{"formula": "low-density a-InGaZnO4 (ρ = 5.53 g/cm³)", "case": "Ga atom (bonded to 4 O; 3.61 Å from the defect) at an O vacancy holding one H (charge -1; as H on metal; the missing O was bonded to 1 In, 2 Ga and 1 Zn; nearest metals Ga at 1.8 Å, In at 2.5 Å, Ga at 2.5 Å, Zn at 2.7 Å and Zn at 2.9 Å)", "xc": "LAK on r2SCAN geometries", "remark": "such values missed their lab check; a learned potential made the glass; it may ionize in a larger cell; metals trap two of the electrons, and in HSE06 such forms are almost never as stable as charge +1; includes a lasting rearrangement of the glass", "nuclear quadrupole coupling constant C_Q of ⁷¹Ga [MHz]": -13.4}